BIn₂N₅Y₂ [R-3m] by r2SCAN (remark: doubtful: two programs disagree under PBEsol) -> E_f -0.31 eV/atom
LiO₃Ru [Pmmm] by r2SCAN+rVV10 -> E_f -1.26 eV/atom
In₂S [Cmcm] by r2SCAN -> E_f -0.43 eV/atom
Ge₃Hf₃N₈ [R-3m] by WC (remark: doubtful: it includes the strain energy of another functional's geometry) -> E_f -0.75 eV/atom
F₂O₂Pb₂Sr [C2/m] by r2SCAN (remark: doubtful: it includes the strain energy of another functional's geometry) -> E_f -2.38 eV/atom
AlBi₃Ga₂H₃Rb₃ [R3] by HSE06 -> E_f -0.31 eV/atom
Br₆GeNa₂Sn [R3] by SCAN+rVV10 (remark: doubtful: it includes the strain energy of another functional's geometry) -> E_f -1.27 eV/atom
As₂F₂O₆Zr [P-3m1] by SevenNet-0+D3(BJ) (machine-learned potential) -> E_f -2.00 eV/atom
Ca₃O₇Sc₂ [I4/mmm] by r2SCAN -> E_f -2.93 eV/atom
CoMgMnNi [F-43m] by r2SCAN+rVV10 -> E_f -0.05 eV/atom
AuMgSr₂ [Amm2] by WC -> E_f -0.44 eV/atom
IrNbZn [Cmcm] by PBEsol -> E_f -0.39 eV/atom
Al₂CuLiSeTe₃ [P1] by PET-MAD-S 1.6 (machine-learned potential) -> E_f -0.73 eV/atom
Fe₃Pt [R-3m] by PET-OMat-S (machine-learned potential) -> E_f 0.02 eV/atom
Pb3Se4 [C2/m] by PET-OMAD-S (machine-learned potential) -> E_f -0.29 eV/atom
Be₂SSe [I-42d] by PET-OMat-S (machine-learned potential) -> E_f -0.94 eV/atom